Formula & Case & Method & Remark & Kinetic energy of the reflected Kr [eV] & Share of its energy that the reflected Kr keeps [%] & Exit angle of the reflected Kr (from the normal) [degrees] & Scattering angle of the reflected Kr (from its incident direction) [degrees] \\
\hline
clean m-HfO$_2$(-111) & one impact of a neutral 50 eV Kr atom, perpendicular impact, aimed 0.80 Å laterally from an O atom lying 1.2 Å beneath the top and 1.59 Å from a Hf atom 1.2 Å beneath the top, 0 K slab & r2SCAN molecular dynamics & not checked against measurements; one trajectory, not a mean & 2.10 & 4.2 & 11 & 169 \\